DFT results

formula & system & theory & remark & shortest bond length Ti-N [Å] & longest bond length Ti-N [Å] & bond length Ti-S (to the adsorbate) [Å] \\
\hline
bare TiN(100) & surface Ti atom (bonded to 5 N, and to S of the adsorbate; level with the adsorbate-free surface's top heavy atom; one of 2 alike) beside reacted SF4 (split into FS (on Ti) and 3 × F (on Ti)), coverage 0.86 per nm² & r²SCAN+rVV10 & other products may be lower & 2.08 & 2.15 & 2.57 \\